Simulation summary

Within LDA, Ni3AuIn8 in Pm-3m (remark: doubtful) is found to have an excess enthalpy over a mechanical mixture of Fm-3m AuIn2 and Fm-3m NiIn2 of 9.160 meV atom⁻¹.